Computed values

Compound	Symmetry	Theory	Result
Ag11CuSn4	Pmm2	SevenNet-l3i5 (machine-learned potential)	Hill shear modulus 10.86 GPa; Hill-averaged Young's modulus 31.19 GPa; Poisson's ratio (Hill) 0.436
magnesium cadmium gallium oxide MgCdGa4O8	F-43m, #216	GFN1-xTB (tight binding)	Hill shear modulus 31.08 GPa; Hill-averaged Young's modulus 83.84 GPa; highest Γ-point phonon frequency of the simulation cell 542.6 1/cm; mixing energy relative to MgGa2O4 and CdGa2O4 in the Fd-3m structure -11.21 meV atom⁻¹; Poisson's ratio (Hill) 0.349; longitudinal acoustic velocity (polycrystalline average) 4.902 km/s
rhenium molybdenum oxide Re3MoO12	P4/mmm, #123	MACE-MPA-0 (machine-learned potential)	Hill shear modulus 109.8 GPa; Hill-averaged Young's modulus 280.6 GPa; highest Γ-point phonon frequency of the simulation cell 967.5 1/cm
intermetallic Ni3Ga4	C2/m, #12	PET-OMat-S (machine-learned potential)	Hill shear modulus 31.01 GPa; Hill-averaged Young's modulus 84.30 GPa; Poisson's ratio (Hill) 0.359; longitudinal acoustic velocity (polycrystalline average) 4.371 km/s; shear sound speed (polycrystalline) 2.049 km/s; Debye temperature from elastic constants 280.9 K